Simulation summary

r2SCAN run on amorphous Ga-Zn oxide (Ga:Zn = 1:5), Zn atom (bonded to 5 O; 3.95 Å from the defect) at an O vacancy holding one H (charge -1; as H on metal; the missing O was bonded to 2 Ga and 1 Zn; nearest metals Ga at 1.6 Å, Zn at 2.0 Å, Ga at 2.9 Å, Zn at 3.0 Å and Zn at 3.3 Å) (remark: such values missed their lab check; a learned potential made the glass; metals trap two of the electrons, and in HSE06 such forms are almost never as stable as charge +1) finished: C_Q(⁶⁷Zn) = 10.3 MHz, quadrupole asymmetry parameter η = 0.46